r2SCAN predicts that Hf<sub>2</sub>Ta<sub>2</sub>C<sub>3</sub> in #12 has a bulk modulus of 231 GPa.
r2SCAN gives γ-Li<sub>3</sub>BN<sub>2</sub> a net magnetization of 0.00 Bohr magnetons per atom.
r2SCAN+rVV10 gives Na<sub>2</sub>Sn<sub>2</sub>S<sub>3</sub> in #12 a net magnetization of 0.00 Bohr magnetons per atom.
r2SCAN+rVV10 predicts that Sr2ZnS3 in Pnma has a shear modulus G of 33 GPa and a Young's modulus E of 83 GPa.